{"compound": "B6 Eu3 Rh8", "space_group": "Fmmm, #69", "method": "DFT-r2SCAN", "K_0 [GPa]": 184}
{"compound": "In1 Ir1 Sn1", "space_group": "F-43m, #216", "method": "DFT-r2SCAN", "K_0 [GPa]": 127}
{"compound": "Ag1 F5 Li4", "space_group": "C2/m, #12", "method": "DFT-r2SCAN", "K_0 [GPa]": 58}
{"compound": "Tl2(BH4)Br", "space_group": "R3m", "method": "r2SCAN+rVV10", "K_0 [GPa]": 21}
{"compound": "Be3 Dy1 Pt2", "space_group": "P6/mmm, #191", "method": "DFT-r2SCAN", "K_0 [GPa]": 152}
{"compound": "NaZr2TiN4", "space_group": "Cmmm", "method": "DFT-r2SCAN", "K_0 [GPa]": 224}
{"compound": "Ac1 B1 O3", "space_group": "P2_1/m, #11", "method": "DFT-r2SCAN", "K_0 [GPa]": 101}
{"compound": "N4 Na1 Ti3", "space_group": "Cmmm, #65", "method": "DFT-r2SCAN", "K_0 [GPa]": 236}